- bare rutile TiO2(110), ordered monolayer of the thiol C11H24S (R-SH → RS* + H*, R = undecyl, H* on a surface anion), 2.61 molecules per nm², 1 per cell: optB88-vdW on rev-vdW-DF2 geometries (remark: not checked against measurements; sensitive to the slab's thickness) reaction energy per molecule (from the uncoated surface and the gas, negative if favourable) -2.11 eV
- unpassivated (010) face of β-Ga₂O₃, ordered monolayer of the thiol C10H5F17S (R-SH → RS* + H*, R = 1H,1H,2H,2H-perfluorodecyl, H* on a surface anion), Γ = 2.91 molecules nm⁻², 2/cell: optB88-vdW on rev-vdW-DF2 geometries (remark: not checked against measurements; the uncoated surface has a lower, rebuilt form) reaction energy per molecule (from the uncoated surface and the gas, negative if favourable) -3.51 eV
- bare Pt(111), ordered monolayer of the phosphonic acid C8H19O3P (R-PO(OH)2 → RPO3H* + ½ H2, R = octyl), 4.28 molecules per nm², 2 per cell: rev-vdW-DF2 (remark: not checked against measurements; includes a rearrangement of the surface) reaction energy per molecule (from the uncoated surface and the gas, negative if favourable) -1.38 eV, reaction energy per area (from the uncoated surface and the gas, negative if favourable) -5.9 eV/nm²
- (110) face of bare tantalum, ordered monolayer of the sulfonic acid C6H6O3S (R-SO3H → RSO3* + ½ H2, R = phenyl), Γ = 5.21 molecules nm⁻², 2/cell: BEEF-vdW on rev-vdW-DF2 geometries (remark: not checked against measurements; a packing with broken molecules is lower, so the layer may not last) reaction energy per molecule (from the uncoated surface and the gas, negative if favourable) -1.77 eV
- (111) face of bare gold, ordered monolayer of the carboxylic acid C12H24O2 (R-COOH → RCOO* + ½ H2, R = undecyl), Γ = 3.92 molecules nm⁻², 2/cell: rev-vdW-DF2 (remark: not checked against measurements; without the herringbone reconstruction) reaction energy per molecule (from the uncoated surface and the gas, negative if favourable) -0.55 eV, reaction energy per area (from the uncoated surface and the gas, negative if favourable) -2.2 eV/nm², work function of the uncoated surface 5.49 eV
- (110) face of bare copper, ordered monolayer of the amine C18H39N (R-NH2 → RNH2*, R = octadecyl), Γ = 3.72 molecules nm⁻², 1/cell: r²SCAN+rVV10 on rev-vdW-DF2 geometries (remark: not checked against measurements; a thicker slab binds a little more weakly) reaction energy per molecule (from the uncoated surface and the gas, negative if favourable) -2.39 eV